Computed values

Task: estimate the DFT-r2SCAN result for YAg2BS4 in I-42m.
Answer: magnetic moment 0.00 μB per atom

Q: What does r2SCAN+U+rVV10 give for FeBr2F in C2/c?
A: The magnetic moment is 0.00 μB per atom.

Task: estimate the r2SCAN+U result for Li4Fe3AlO8 in R-3m.
Answer: magnetic moment 0.00 μB per atom

Task: estimate the DFT-PBE result for KCr3Te3 in P63/m.
Answer: magnetic moment 0.00 μB per atom

Task: estimate the DFT-r2SCAN result for Sr2Cr2N5 in C2/c.
Answer: magnetic moment 0.04 μB per atom

Task: estimate the r2SCAN+D4 result for CuAuBr4 in P1.
Answer: magnetic moment 0.00 μB per atom

Q: What does r2SCAN+U give for Tl2CuMnCl6 in Cmcm?
A: The magnetic moment is 0.40 μB per atom.

Q: What does r2SCAN+rVV10 give for PtTh2Cl2 in P-3m1?
A: The magnetic moment is 0.00 μB per atom.